ωB97M-V//ωB97X-D3(BJ) predicts that the gas-phase dissociation BCpCl2 → BCl2 + Cp (remark: not checked against measurements) has a bond dissociation energy at 0 K of 3.69 eV.